Formula & Symmetry & Case & Method & E(ε) − E(0) [meV per atom] & avg. in-plane stress (+ = tension) [GPa] \\
\hline
Nb5Pb & Cmmm & +1% biaxial strain in the (010) plane & MACE-MPA-0 (machine-learned potential) & 2.834 & 2.335 \\